BaSrLa₂N₂O₂ [No. 160], R3m ordered phase, 30% dissimilar pairs; HSE06; energy of formation -1.98 eV per atom
Hf₇Mo [No. 139]; PBEsol; density of states within about 0.2 eV of the Fermi level 1.462 states/eV per atom